Calculated properties

SnTe3 (P4/mmm) by r²SCAN+rVV10 (remark: doubtful) -> mean Fermi speed 10.29 10⁵ m/s